Simulation summary

| formula | symmetry | case | functional | remark | result | observed |
|---|---|---|---|---|---|---|
| Pt2Al3 | P-3m1 | (10-10) surface, 14.6 Å film | DFT-PBEsol | - | average distance from each atom to its closest neighbor 2.487 angstrom; slab thickness between the outermost nuclei 13.11 angstrom; minimum interatomic distance 2.434 angstrom | - |
| trigonal iron trichloride (FeCl₃) | P312, trigonal | - | DFT-PBEsol | doubtful: it includes the strain energy of another functional's geometry | heat of formation -0.83 eV/atom | FeCl3 (R-3): formation enthalpy -400.7 kJ/mol (298 K) |
| monoclinic Y₃InO₆ | Pc, monoclinic | - | r2SCAN+D3(BJ) | - | CBM effective mass 0.46 m₀ | - |
| orthorhombic NbWCN | Pmm2, orthorhombic | V_{C}× center, 32-atom cell, from the pure elements | r2SCAN+SOC | doubtful: it includes the strain energy of another functional's geometry | formation energy 3.05 eV | - |